[r2SCAN+rVV10] Pca2_1 ZrO2 (001) slab in vacuum (2 cation layers), bare slab, polar direction along c, face labels follow the polarization of the bulk-truncated structure (remark: not checked against measurements; the film left that phase as it relaxed, and what it became depends on the search): mean bond distance from O to its 2 nearest-neighbor cations at the surface the polarization points toward = 2.02 Å, mean net Bader charge of O coordinated to 2 metal atoms at the positive polar face = -1.28 e, mean bond distance from O to its 3 nearest-neighbor cations at the surface the polarization points toward = 2.09 Å, mean net Bader charge of O coordinated to 3 metal atoms at the positive polar face = -1.32 e
[r2SCAN+rVV10] Pca2_1 HfO2 (010) slab in vacuum (4 cation layers), polar direction c, at the film's own equilibrium in-plane lattice, areas of the bulk-truncated cell, no surface passivation (remark: not checked against measurements): average bond length d_avg of surface O coordinated to 2 metal atoms = 1.97 Å, mean Bader charge of 2-coordinate oxygen at the surface = -1.23 e, average bond length d_avg of surface O coordinated to 4 metal atoms = 2.21 Å, mean Bader charge of 4-coordinate oxygen at the surface = -1.37 e
[r2SCAN+rVV10] Pca2_1 Hf0.5Zr0.5O2 (100) slab in vacuum (7 cation layers), [001] polar axis, Hf and Zr on alternating atomic planes, pristine surfaces (remark: not checked against measurements): mean bond distance from O to its 2 nearest-neighbor cations at the surface the polarization points toward = 2.02 Å, mean net Bader charge of O coordinated to 2 metal atoms at the positive polar face = -1.27 e, mean bond distance from O to its 3 nearest-neighbor cations at the surface the polarization points toward = 2.08 Å, mean net Bader charge of O coordinated to 3 metal atoms at the positive polar face = -1.31 e, mean bond distance from O to its 4 nearest-neighbor cations at the surface the polarization points toward = 2.23 Å, mean net Bader charge of O coordinated to 4 metal atoms at the positive polar face = -1.34 e